Simulation summary

We ran DFT (r2SCAN) on KBaPuO₄ (I4mm) and found that its Pu–O nearest-neighbor distance is 1.99 Å, its Ba–O nearest-neighbor distance is 2.61 Å and its K–O nearest-neighbor distance is 2.66 Å. When Cs₂MgZnF₆ (R3̄m) is calculated with DFT (r2SCAN), the Mg–F nearest-neighbor distance is 2.03 Å, the Zn–F nearest-neighbor distance is 2.03 Å and the Cs–F nearest-neighbor distance is 2.96 Å. When Rb₄CuGe₂O₇ (P1̄) is calculated with r2SCAN+U, the Ge–O nearest-neighbor distance is 1.71 Å, the Cu–O nearest-neighbor distance is 1.97 Å and the Rb–O nearest-neighbor distance is 2.79 Å. We ran DFT (r2SCAN) on BaPt2B (Ima2) and found that its Pt–B nearest-neighbor distance is 2.02 Å and its Ba–Pt nearest-neighbor distance is 3.36 Å. When YPd₅Au₂ (Pbam) is calculated with DFT (r2SCAN), the Pd–Au nearest-neighbor distance is 2.77 Å, the first-neighbor distance r(Pd–Pd) is 2.84 Å and the Y–Pd nearest-neighbor distance is 2.84 Å. We ran DFT (r2SCAN) on Sc₆NiRu₂ (Fmmm) and found that its Sc–Ru nearest-neighbor distance is 2.73 Å and its Sc–Ni nearest-neighbor distance is 2.74 Å. We ran r2SCAN+rVV10 on K4Ce3DyS8 (R-3m) and found that its Dy–S nearest-neighbor distance is 2.78 Å, its Ce–S nearest-neighbor distance is 2.86 Å and its K–S nearest-neighbor distance is 3.19 Å. We ran DFT (r2SCAN) on La₂C₂Bi (C2/c) and found that its first-neighbor distance r(C–C) is 1.29 Å, its La–C nearest-neighbor distance is 2.62 Å and its La–Bi nearest-neighbor distance is 3.28 Å. We ran DFT (r2SCAN) on Y₄SbAsS₂ (P2/m) and found that its Y–S nearest-neighbor distance is 2.80 Å, its Y–As nearest-neighbor distance is 2.88 Å and its Y–Sb nearest-neighbor distance is 2.98 Å. When La₆OsCl₁₀ (P1̄) is calculated with r2SCAN+rVV10, the La–Os nearest-neighbor distance is 2.65 Å and the La–Cl nearest-neighbor distance is 2.86 Å. We ran r2SCAN+rVV10 on Ba2Sn2As2P (C2/m) and found that its Sn–P nearest-neighbor distance is 2.57 Å, its Sn–As nearest-neighbor distance is 2.71 Å and its Ba–P nearest-neighbor distance is 3.24 Å. We ran r2SCAN+rVV10 on CsScSnI₆ (P312) and found that its Sc–I nearest-neighbor distance is 2.89 Å, its Sn–I nearest-neighbor distance is 3.14 Å and its Cs–I nearest-neighbor distance is 3.76 Å. When La₂Pd₄Pt₂P (I4/mmm) is calculated with DFT (r2SCAN), the Pt–P nearest-neighbor distance is 2.36 Å, the Pd–P nearest-neighbor distance is 2.37 Å and the La–Pt nearest-neighbor distance is 3.08 Å. We ran r2SCAN+U on Mg₃₀ZnNiO₃₂ (P4/mmm) and found that its Mg–O nearest-neighbor distance is 2.08 Å, its Ni–O nearest-neighbor distance is 2.09 Å and its Zn–O nearest-neighbor distance is 2.12 Å. When Ta₃As (I4̄) is calculated with DFT (r2SCAN), the Ta–As nearest-neighbor distance is 2.60 Å. When K4MnRu4(CO3)8·8H2O (P-1) is calculated with r2SCAN+U+rVV10, the H–O nearest-neighbor distance is 0.97 Å, the C–O nearest-neighbor distance is 1.25 Å, the Ru–O nearest-neighbor distance is 2.02 Å, the Mn–O nearest-neighbor distance is 2.15 Å and the K–O nearest-neighbor distance is 2.64 Å. When alpha-PbNi(SeO₃)₂ is calculated with r2SCAN+U, the Se–O nearest-neighbor distance is 1.66 Å, the Ni–O nearest-neighbor distance is 2.02 Å and the Pb–O nearest-neighbor distance is 2.54 Å. When LuRh (Pm-3m) is calculated with DFT (r2SCAN), the Lu–Rh nearest-neighbor distance is 2.89 Å. We ran DFT (r2SCAN) on HfVAl6 (P4/mmm) and found that its first-neighbor distance r(Al–Al) is 2.71 Å, its Hf–Al nearest-neighbor distance is 2.71 Å and its V–Al nearest-neighbor distance is 2.71 Å. We ran r2SCAN+rVV10 on Na₂CeYTe₄ (P2/m) and found that its Y–Te nearest-neighbor distance is 3.10 Å, its Ce–Te nearest-neighbor distance is 3.18 Å and its Na–Te nearest-neighbor distance is 3.19 Å. When MnV5I12 (C2/m) is calculated with r2SCAN+U+rVV10, the V–I nearest-neighbor distance is 2.86 Å and the Mn–I nearest-neighbor distance is 2.91 Å. When Os2O3F7 (P21/c) is calculated with r2SCAN+rVV10, the Os–O nearest-neighbor distance is 1.68 Å and the Os–F nearest-neighbor distance is 1.85 Å. We ran DFT (r2SCAN) on NdAl₂Ge₂ (P3̄m1) and found that its Al–Ge nearest-neighbor distance is 2.54 Å and its Nd–Ge nearest-neighbor distance is 3.08 Å. We ran r2SCAN+rVV10 on C₁₃H₁₄N₂O₄ (P2₁) and found that its H–O nearest-neighbor distance is 0.99 Å, its H–N nearest-neighbor distance is 1.02 Å, its C–H nearest-neighbor distance is 1.08 Å, its C–O nearest-neighbor distance is 1.23 Å, its C–N nearest-neighbor distance is 1.35 Å and its first-neighbor distance r(C–C) is 1.38 Å. We ran DFT (r2SCAN) on MgAg4Ga3 (C2/m) and found that its Ag–Ga nearest-neighbor distance is 2.85 Å and its Mg–Ag nearest-neighbor distance is 2.90 Å. We ran r2SCAN+rVV10 on KAgTeCl6 (P312) and found that its Te–Cl nearest-neighbor distance is 2.56 Å, its Ag–Cl nearest-neighbor distance is 2.73 Å and its K–Cl nearest-neighbor distance is 3.09 Å. When AgIn5 (Cmmm) is calculated with DFT (r2SCAN), the first-neighbor distance r(In–In) is 3.18 Å and the Ag–In nearest-neighbor distance is 3.19 Å. We ran r2SCAN+rVV10 on C₁₃H₁₄BrCuN₃O₆ (P1̄) and found that its H–O nearest-neighbor distance is 0.98 Å, its H–C nearest-neighbor distance is 1.08 Å, its N–O nearest-neighbor distance is 1.25 Å, its N–C nearest-neighbor distance is 1.29 Å, its C–O nearest-neighbor distance is 1.30 Å and its first-neighbor distance r(C–C) is 1.37 Å. We ran DFT (r2SCAN) on Ba₂AuGa₇ (P4̄m2) and found that its Au–Ga nearest-neighbor distance is 2.66 Å, its first-neighbor distance r(Ga–Ga) is 2.66 Å and its Ba–Ga nearest-neighbor distance is 3.47 Å. We ran DFT (r2SCAN) on Pt₅Zn₂Al (Pbam) and found that its Pt–Al nearest-neighbor distance is 2.54 Å and its Pt–Zn nearest-neighbor distance is 2.64 Å. We ran DFT (r2SCAN) on Ag₂ZnPdF₆ (P2₁/c) and found that its Zn–F nearest-neighbor distance is 1.93 Å, its Pd–F nearest-neighbor distance is 1.97 Å and its Ag–F nearest-neighbor distance is 2.33 Å. When PrCo₂Ga₈ (Pbam) is calculated with DFT (r2SCAN), the Co–Ga nearest-neighbor distance is 2.30 Å and the Pr–Ga nearest-neighbor distance is 3.09 Å.